First-principles data

## C-type Y2O3, Cu-on-Y substitution, Y site (6 × O, 2.25–2.33 Å), q = -2
r2SCAN results
net Bader charge of one yttrium atom located 4.4 Å from the centre of the defect: 2.19 e